r2SCAN+rVV10 predicts that an inhibitor layer of butanethiol (bound by BuSH → C4H9S* + ½ H2) on clean TiN(100) (0.6 molecules per nm² in a 1.78 nm² surface cell) has a mean interatomic distance of the S-Ti bonds to the surface of 2.69 Å, a mean Bader charge summed over the atoms of a molecule's largest adsorbed fragment of -0.64 e and a Δμz of the cell relative to the uninhibited surface, with z along the outward normal and positive meaning positive end outward of -0.21 e Å.